{"formula": "orthorhombic CuGa₂Te₄", "sg": "Ama2", "xc": "hybrid DFT (HSE06)", "remark": "doubtful: it includes the strain energy of another functional's geometry", "configurational energy (I4̄2m ordering taken as zero) [meV atom⁻¹]": 4.605}
{"formula": "orthorhombic Ag₃BiO₄", "sg": "Amm2", "xc": "mBEEF", "remark": "doubtful: it includes the strain energy of another functional's geometry", "configurational energy (I4̄2m ordering taken as zero) [meV atom⁻¹]": 45.48}
{"formula": "Mg2AgAlS4", "sg": "Aem2", "xc": "DFT (r2SCAN)", "configurational energy (I4̄2m ordering taken as zero) [meV atom⁻¹]": 29.41}
{"formula": "orthorhombic MgGa₂GeN₄", "sg": "Pmm2", "xc": "LAK", "remark": "doubtful: it includes the strain energy of another functional's geometry", "configurational energy (I4̄2m ordering taken as zero) [meV atom⁻¹]": 59.45}